{"compound": "SiC", "space_group": "F-43m", "system": "in biaxial tension in (111), equal strains in the plane, free along its normal", "method": "DFT-r2SCAN", "volume change (at 0.8% biaxial strain) [%]": 1.5, "volume change (at 2% biaxial strain) [%]": 3.7, "volume change (at 4% biaxial strain) [%]": 7.4, "volume change (at 6% biaxial strain) [%]": 11.3, "volume change (at 8% biaxial strain) [%]": 15.2, "volume change (at 10% biaxial strain) [%]": 19.3}
{"compound": "Ru", "space_group": "P63/mmc", "system": "ordered alloy with In on 1 of 16 Ru sites, neutral Ru15In cell of symmetry P-6m2, in tension along [0001], other stresses relaxed", "method": "DFT-r2SCAN", "remark": "run without spin, though a magnetic state lies lower at the highest stress", "volume change (at 15% tensile strain) [%]": 8.6, "volume change (at 17.5% tensile strain) [%]": 10.0}